Simulation summary

DD-RSH-CAM gives Ni substituting for Sb (NiSb) in tellurantimony (antimony telluride) (remark: this charge state isn't settled) a shortest Ni–Te bond length, q = -1 of 2.82 Å and a magnitude of the Ni displacement from its lattice site for defect charge -1 of 0.19 Å.